Simulation summary

CaPH in P21/m, #11
functional: r²SCAN shifted to the HSE06 gap
long-wavelength index of refraction: 2.51
electronic part of the relative permittivity (εel): 6.30
refractive index n (λ = 589 nm): 2.79
birefringence in the long-wavelength limit: 0.054
birefringence at a wavelength of 589 nm: 0.112
direct-transition absorption onset at α = 1 × 10⁴ cm⁻¹: 2.64 eV